{"compound": "WBaS₄", "space_group": "No. 62", "method": "r²SCAN+rVV10", "volume [Å³ per atom]": 27.4}
{"compound": "Ta2MoN5", "space_group": "Cmcm", "method": "r²SCAN+rVV10", "volume [Å³ per atom]": 12.5}
{"compound": "Pb₄SeS₃", "space_group": "No. 221", "method": "r²SCAN+rVV10", "volume [Å³ per atom]": 26.9}
{"compound": "ReNb₁₀InSr₈Tl₄O₄₀", "space_group": "No. 83", "method": "r2SCAN meta-GGA", "volume [Å³ per atom]": 14.7}
{"compound": "Ac₅Sb₄F₃", "space_group": "No. 2", "method": "r2SCAN meta-GGA", "volume [Å³ per atom]": 31.4}
{"compound": "Ba4Sc2Nb10O17F2", "space_group": "I4/mmm", "method": "r2SCAN meta-GGA", "volume [Å³ per atom]": 13.9}
{"compound": "MgBa₂Se₃", "space_group": "No. 62", "method": "r²SCAN+rVV10", "volume [Å³ per atom]": 30.6}
{"compound": "NaCu2Ta4O12", "space_group": "Immm", "method": "r2SCAN meta-GGA", "volume [Å³ per atom]": 11.5}